MACE-MPA-0 (machine-learned potential) gives a neutral In-on-Se antisite (site 1 of 3) in ordered InSe0.75S0.25 (R3m) (32-atom cell, μi = μi(pure element)) (remark: doubtful: it includes the strain energy of another functional's geometry) an E_form of 2.1 eV.
optB88-vdW predicts that a neutral Sr interstitial in SrLaSi4 (I-4m2) (30-atom cell, from the pure elements) (remark: doubtful: it includes the strain energy of another functional's geometry) has an E_form of 4.6 eV.
PBEsol predicts that a neutral Hf-on-Y antisite in Y2HfIr3 (P4/mmm) (24-atom cell, μi = μi(pure element)) has an E_form of 0.0 eV.
optB88-vdW predicts that a neutral Mg vacancy (14-fold site) in Mg5GaSn (P4/mmm) (28-atom cell, μi = μi(pure element)) (remark: doubtful: it includes the strain energy of another functional's geometry) has an E_form of -0.1 eV.
HSE06 gives a neutral O vacancy (site 2 of 3) in BaSn2O3 (Pca21) (24-atom cell, μi = μi(pure element)) (remark: doubtful: it includes the strain energy of another functional's geometry) an E_form of 3.9 eV.
r²SCAN+rVV10 gives a neutral Hf-on-Ni antisite (14-fold site) in HfNi3Ge2 (P63/mmc) (36-atom cell, μi = μi(pure element)) an E_form of 0.5 eV.
r2SCAN predicts that a neutral Sb-on-P antisite in BaSb2P (C2/m) (32-atom cell, μi = μi(pure element)) has an E_form of 0.1 eV.
optB88-vdW gives a neutral Ca vacancy in CaRh2 (Fd-3m) (24-atom cell, Ca-rich) (remark: doubtful: it includes the strain energy of another functional's geometry) an E_form of 3.6 eV.
r2SCAN predicts that a neutral Mo vacancy (next to 8 Mo) in ordered W0.375Mo0.625 (Im-3m) (W-rich limit, 32-atom supercell) has an E_form of 3.2 eV.
r2SCAN gives neutral H at an interstitial site in Mg8AuAl2 (Immm) (44-atom cell, μi = μi(pure element)) an E_form of 0.1 eV.
HSE06 predicts that a neutral S vacancy in PdGeS (Pca21) (24-atom cell, from the pure elements) (remark: doubtful: it includes the strain energy of another functional's geometry) has an E_form of 2.0 eV.
MACE-MPA-0 (machine-learned potential) gives neutral Cu at an interstitial site in CsBiO2 (C2/c) (32-atom cell, μi = μi(pure element)) an E_form of 1.4 eV.
HSE06 gives a neutral S vacancy (site 1 of 2) in Y8CP3S4 (R-3m) (32-atom cell, from the pure elements) (remark: doubtful: it includes the strain energy of another functional's geometry) an E_form of 4.7 eV.
r2SCAN predicts that a neutral Ni-on-Zr antisite in ZrNi3Ge2Si2 (Pm) (32-atom cell, μi = μi(pure element)) has an E_form of 2.4 eV.
SCAN gives a neutral Ge vacancy (next to 3 Ge and 1 Si) in SiGe (Imm2) (32-atom cell, Ge-rich) (remark: doubtful: it includes the strain energy of another functional's geometry) an E_form of 3.1 eV.
MACE-MPA-0 (machine-learned potential) predicts that a neutral O vacancy in Cu6InO8Cl (Fm-3m) (32-atom cell, μi = μi(pure element)) has an E_form of 2.2 eV.
LDA predicts that neutral Li at an interstitial site in ordered Sn0.8Ge0.2Se2 (P-3m1) (45-atom cell, μi = μi(pure element)) (remark: doubtful: it includes the strain energy of another functional's geometry) has an E_form of -2.0 eV.
PET-OMat-S (machine-learned potential) gives a neutral Ga-on-Si antisite in Sc5Ga2Si (Fmmm) (32-atom cell, μi = μi(pure element)) an E_form of 0.4 eV.
PBEsol gives a neutral Ta-on-Si antisite in TaSiC2 (R3m) (28-atom cell, μi = μi(pure element)) an E_form of -0.1 eV.
LAK predicts that a neutral As vacancy (next to 2 Al and 2 Ga) in ordered Ga0.75Al0.25P0.25As0.75 (Pc) (32-atom cell, μi = μi(pure element)) (remark: doubtful: it includes the strain energy of another functional's geometry) has an E_form of 2.6 eV.
HSE06 gives a neutral C vacancy in CaCoC2O6 (R-3) (40-atom cell, μi = μi(pure element)) (remark: doubtful: it includes the strain energy of another functional's geometry) an E_form of 9.0 eV.
r2SCAN predicts that the neutral La self-interstitial in LaRuNAs (P4/nmm) (32-atom cell, μi = μi(pure element)) has an E_form of 3.1 eV.
r2SCAN predicts that a neutral Cs vacancy in Cs2AuBi (Cmcm) (32-atom cell, from the pure elements) has an E_form of 1.4 eV.
r²SCAN+SOC gives a neutral Pd-on-Si antisite in BaPdGeSi2 (I4mm) (45-atom cell, μi = μi(pure element)) an E_form of -0.1 eV.